{"compound": "glassy InGaZnO4", "system": "O atom (bonded to 2 Ga and 1 Zn; 3.86 Å from the defect) at an O vacancy (charge +2; the missing O was bonded to 2 In and 1 Zn; nearest metals In at 2.2 Å, Ga at 2.4 Å, Zn at 2.7 Å, Ga at 3.0 Å and In at 3.0 Å)", "method": "HSE06 on r2SCAN geometries", "remark": "such values missed their lab check; a learned potential made the glass", "C_Q(¹⁷O) [MHz]": -4.09}